[r²SCAN+rVV10] initially bare W(110), after adsorbing 1.2 I per nm², 0.85 nm² cell (remark: from a provisional projection): mean I-W ICOHP for added I bonded to 3 W = -1.98 eV, ICOBI_avg (I–W) for added I with 3 I–W bonds = 0.35